First-principles data

compound, case, method, remark, adsorption energy before reaction (negative if bound) [eV], reaction energy (from the separated reactants to the separated products) [eV], "reaction energy (from the separated reactants to the adsorbed products, before desorption) [eV]", desorption energy of the gaseous product [eV]
a-SiO2 surface at a coverage of 4.1 F nm⁻², "etch step (*O)SiF3 + CH3F(g) → *OCH3 + SiF4(g) (CH3F breaking the last Si-O back bond; once the site has reacted with 2 HF), Si center with bond distances of 1.56, 1.57 and 1.57 Å to F and 1.60 Å to O before reaction, 1.60 Å bond cleaved, 1.45 nm² simulation cell", HSE06-D3(BJ)//r²SCAN+rVV10 with a ωB97M-V cluster correction, "not checked against measurements; one patch of a glass that a learned potential made; one site of one small amorphous model; the surface is metastable, as it has a lower form", -0.34, -0.02, -0.01, 0.00